DFT results

Hf-doped SrTiO3 perovskite (2 Hf replacing Ti per 8 f.u.), one quasi-random cell, stress-free by DFT-LDA (remark: not checked against measurements) → relative energy ΔE referenced to 0.75 perovskite SrTiO3 and 0.25 perovskite SrHfO3 61.3 meV per formula unit
clean Ru(0001), reaction RuCpEt(CO)2 → Ru(C5H5)Et(CO)* + CO* (RuCpEt(CO)2 = dicarbonyl(cyclopentadienyl)(ethyl)ruthenium) at a full inhibitor layer of bis(dimethylamino)dimethylsilane (bound by SiMe2(NMe2)2 → SiC6H17N2* + ½ H2; 1.9 per nm²), less one molecule per cell,, 1.57 nm² cell, gas at 10 Pa by transition-state theory on optB88-vdW//r²SCAN+rVV10 (remark: not checked against measurements; an unconfirmed saddle; with estimated vibrations) → Ea(from adsorbed state, 250 °C) in the Arrhenius rate law 0.08 eV, log10[k(250 °C)/s⁻¹] for the adsorbed precursor state reacting 12.3, log10 of the reverse rate constant in s⁻¹ at 250 °C 5.1, lg of the reactive collision probability at the surface at 250 °C 0.0
Co adatom on a free-standing 1H-NbS2 monolayer containing a single top-layer S vacancy by RPBE on rev-vdW-DF2 geometries (remark: the same calculation in r2SCAN+rVV10 missed its lab check) → adsorption energy at the most stable site, relative to the isolated atom (positive = bound) 3.63 eV, energy of the transition state for crossing the sheet, with the free atom as zero -1.89 eV, relative energy of the deepest site (zero: adatom on pristine sheet) 0.06 eV, saddle-point energy for permeation through the sheet, relative to an adatom on the pristine sheet 1.80 eV
the reaction CHCCCH2CHCO* → CHCH2CCCH* + CO* on Rh(211) by RPBE//rev-vdW-DF2 → activation energy (Ea) relative to the adsorbed reactant state 0.37 eV
amorphous InGaZnO4, Ga atom (neighbours O at 1.87, 1.87 and 1.90 Å; H at 1.77 Å; nearest metal Zn at 2.90 Å; 1.74 Å from the defect) at an O vacancy holding one H (charge 0; as H on metal; the missing O was bonded to 3 In and 1 Ga; nearest metals Ga at 1.7 Å, In at 2.0 Å, In at 2.3 Å, In at 2.5 Å and Ga at 3.4 Å) by LAK on r²SCAN geometries (remark: not checked against measurements; a learned potential made the glass; the isotropic part lacks core polarization; this form is never the stable one in HSE06) → A_iso(⁶⁹Ga) 608 MHz, ⁶⁹Ga principal hyperfine coupling (smallest in magnitude) 562 MHz, principal ⁶⁹Ga HFCC (middle in magnitude) 566 MHz, ⁶⁹Ga hyperfine coupling Azz (largest-magnitude principal value) 696 MHz
4H-carborundum [P63mc], O on the C site neighboring B on the C site (OC–BC), 4H polytype, charge 0, spin 1/2, on the hexagonal site of C and the quasi-cubic site of C, about Cs symmetry, nucleus: C with 4 Si at 1.87 to 1.88 Å, 1.87 Å from the atom with the most spin by r²SCAN on HSE06 geometries → Voronoi atomic spin population ρ 0.038 electrons
Si(100)-(2×1), with one OH and one H on each dimer, and every OH on the same side of the row, band of the O-H stretch of OH bonded to Si (2 modes per cell) at the reacting site before the step O-H* + Hf(NEtMe)4 → O-Hf(NEtMe)3* + HNEtMe, 1.2 nm² cell by r²SCAN+rVV10 → avg. bond length (stretching bonds) 0.963 angstrom, Cartesian interatomic force constant along the bond 49.2 eV/Å²
bare Cu(111), (cyclopentadienyl)tris(dimethylamido)hafnium adsorbed on a full inhibitor layer of HCOOH (bound by HCOOH → CHO2* + ½ H2; 6.7 per nm²), 1.48 nm² cell, gas at 10 Pa by transition-state theory on optB88-vdW//r²SCAN+rVV10 (remark: not checked against measurements; with estimated vibrations) → log10 θ_mol,eq (fractional, non-reactive) at 250 °C -5.0
subsurface interstitial C under the Mo(110) surface, 1.8 C atoms/nm², most stable site 2.15 to 4.3 Å deep by BEEF-vdW on rescaled rev-vdW-DF2 geometries (remark: the same calculation in rev-vdW-DF2 missed its lab check on pure metals) → C absorption energy relative to CH4(g) − 2 H2(g) (negative if exothermic) 2.38 eV, ΔE relative to on-surface C 1.24 eV
gas-phase dissociation Ru(allyl)Cl(CO) → Ru(allyl)(CO) + Cl by r²SCAN-D4//ωB97X-D3(BJ) (remark: not checked against measurements) → energy required to break the bond at T = 0 K 4.17 eV
amorphous SiO2 surface bearing 4.1 OH groups per nm², (cyclopentadienyl)indium adsorbed, 1.45 nm² cell, gas at 10 Pa by transition-state theory on rev-vdW-DF2//r²SCAN+rVV10 (remark: not checked against measurements; one patch of a glass that a learned potential made; the reference surface relaxed to a lower form; the slab has a lower form) → log10 θ_mol,eq (fractional, non-reactive) at 250 °C -5.1
Al(111) with its terrace covered by 0.9 F per nm², etch step *AlF + *F → AlF2(g) (the Al is an adatom, and takes F from the terrace), 1.10 nm² cell by r²SCAN+rVV10 (remark: not checked against measurements; the saddle may be that of another motion) → ΔE‡ relative to the initial state 0.04 eV, reverse activation energy from the adsorbed products 0.63 eV
SiH4 on bare θ-TaN(0001) with an Ta outermost layer, coverage 1.12 per nm², reacted: split into SiH3 (on Ta) and H (on Ta), 1 Si-H bond opened by r²SCAN+rVV10 (remark: this method missed its lab check; the surface is metastable, as it has a lower form; other products may be lower) → energy of reactive adsorption from the gas phase, negative for exothermic adsorption -4.36 eV
gas-phase reaction InPhCl2 → InCl2 + Ph by PBE0-D3(BJ) → reactant In-C distance to the leaving group 2.110 angstrom, sum of Wiberg-Mayer bond orders to the leaving ligand 0.85, relaxed force constant of the breaking bond 223 N/m, Bader charge of the leaving ligand in the reactant -0.28 e, electronic bond dissociation energy without fragment relaxation 307 kJ mol⁻¹
formation of the GeCl(OH2)⁺/Cl⁻ ion pair in electron collisions with free GeCl2(OH2) molecules by r²SCAN-D4//ωB97X-D3(BJ) (remark: not checked against measurements) → 0 K thermochemical threshold energy 7.15 eV
surface reaction WOF4_ads → WF4_ads + O_ads on single-crystal W(110) by rev-vdW-DF2 → tungsten-oxygen distance in the activated complex (bond being broken) 2.47 angstrom, magnitude of the imaginary vibrational wavenumber at the saddle point, slab kept rigid 26 cm^-1, net atomic Bader charges summed over the adsorbate in the transition state -1.83 e, zero-point energy contribution to the forward activation barrier -0.01 eV